DFT results

* AlH3(N(CH3)3) adsorbed on Al-terminated RuAl(100) precovered with 2.5 (EtCp) per nm², slab cell with a surface area of 1.61 nm²: rev-vdW-DF2 (remark: the layer rearranges into a higher form than its reference, and a lower one may exist; the search may have missed a lower arrangement of the layer) net Bader charge on the adsorbate -0.47 e, work function change on adsorption -0.43 eV, highest harmonic wavenumber of the adsorbate 3069 cm-1
* F adatom added to Al/Ir-terminated IrAl(110) precovered with F at 11.7 nm⁻², slab cell with a surface area of 1.02 nm²: rev-vdW-DF2 (remark: the surface itself rearranges; the layer rearranges into a lower form than its reference; an adsorbed state may be short-lived; the layer has a lower arrangement that the search missed; may include a further rebuilding of the surface) net Bader charge on the adsorbate -0.90 e, work function change on adsorption -0.03 eV, highest harmonic wavenumber of the adsorbate 403 cm-1
* Al(CH3)2 adsorbed on Al/Sc-terminated Al3Sc(111) precovered with 2.5 Me-amd per nm², 2.03 nm² cell, Me-amd: N,N'-dimethylacetamidinate: rev-vdW-DF2 net Bader charge on the adsorbate -0.28 e, work function change on adsorption 0.46 eV, highest harmonic wavenumber of the adsorbate 3031 cm-1
* CoCp2 adsorbed on Co/Si-terminated CoSi(100) precovered with 3.8 I per nm², 1.56 nm² cell: rev-vdW-DF2 (remark: the search may have missed a lower arrangement of the layer) net Bader charge on the adsorbate 0.51 e, work function change on adsorption -1.05 eV, highest harmonic wavenumber of the adsorbate 3157 cm-1
* H2 adsorbed on Al/Co-terminated CoAl(110) precovered with 6.6 H per nm², 0.91 nm² cell: rev-vdW-DF2 (remark: a stray imaginary mode, so a lower structure may lie near; an adsorbed state may be short-lived; only a state on top of the layer, and a chemisorbed one may have been missed) net Bader charge on the adsorbate -0.01 e, work function change on adsorption -0.02 eV, highest harmonic wavenumber of the adsorbate 4282 cm-1
* Hf(N(CH3)2)(NH3)Cp adsorbed on Hf/N-terminated HfN(100): rev-vdW-DF2 net Bader charge on the adsorbate -0.39 e, work function change on adsorption (one adsorbate per 1.54 nm²) -0.31 eV, highest harmonic wavenumber of the adsorbate 3434 cm-1
* Si2H6 adsorbed on a Ni/Si-terminated NiSi(111) slab already carrying 1.9 dmap per nm², 1.54 nm² cell, dmap: 1-dimethylamino-2-propoxide: rev-vdW-DF2 (remark: an adsorbed state may be short-lived; the layer has a lower arrangement that the search missed) net Bader charge on the adsorbate -0.11 e, work function change on adsorption 0.57 eV, highest harmonic wavenumber of the adsorbate 2147 cm-1
* SiH2I2* on Si-terminated C54-TiSi2(111) precovered by F* at 15.4 nm⁻², slab cell with a surface area of 1.36 nm²: rev-vdW-DF2 (remark: the surface itself rearranges; the layer rearranges into a lower form than its reference; the layer has a lower arrangement that the search missed; may include a further rebuilding of the surface) net Bader charge on the adsorbate 0.08 e, work function change on adsorption -0.05 eV, highest harmonic wavenumber of the adsorbate 2189 cm-1